Computed values

A neutral missing W atom in NbW [P4/nmm, tetragonal] (supercell of 32 atoms, under tungsten-rich conditions) was studied in PBEsol, where its formation energy equals 3.89 eV.

CuAlSeS [P-4, tetragonal] was studied in PBEsol, where its average volume per atom equals 19.6 Å³/atom.